With r2SCAN meta-GGA, we obtain for niobium vacancy in amorphous NbN (average over sites) (remark: not checked against measurements; a learned potential made the glass; sites were chosen for an easy hop of the host's atom) an energy barrier for a neighboring Nb atom to hop into the vacancy of 1.42 eV. Calculations on a 5-layer stack of MoS2 in AbA BcB CaC AbA BaB stacking (stacking listed bottom to top, anions in uppercase) with rev-vdW-DF2 (remark: not checked against measurements) yield an atom-averaged electrostatic potential of layer 2 minus that of layer 1 (counting from the bottom) of -52.8 mV, an atom-averaged electrostatic potential of layer 3 minus that of layer 2 (counting from the bottom) of -63.0 mV, an atom-averaged electrostatic potential of layer 4 minus that of layer 3 (counting from the bottom) of -63.4 mV and an atom-averaged electrostatic potential of layer 5 minus that of layer 4 (counting from the bottom) of -10.3 mV.